First-principles data

compound	space group	system	functional	result
zirconium chromium aluminum carbide (ZrCrAlC)	P-6m2	-	DFT (r2SCAN)	density of states within about 0.2 eV of the Fermi energy 0.368 states/eV per atom; DOS spin polarization near E<sub>F</sub> 4.06 %; maximum local spin moment 2.109 Bohr magnetons
Mg<sub>2</sub>Cd<sub>2</sub>Se<sub>3</sub>Te	C2	point defect Cu<sub>Cd</sub>, site fraction 1/8	ωB97X	calculated energy of the lowest unoccupied state relative to the highest occupied state 4.970 eV; net spin magnetic moment per cell 1 Bohr magnetons; maximum local spin moment 0.382 Bohr magnetons